Calculations on In3GaP4 (R3m) with DFT (PBE) yield a mean atomic volume of 25 Å^3/atom. Calculations on NaLaZr2O6 (P4/mmm) (P = 6 GPa) with HSE06@PBE yield a calculated minimum direct band gap of 5.276 eV.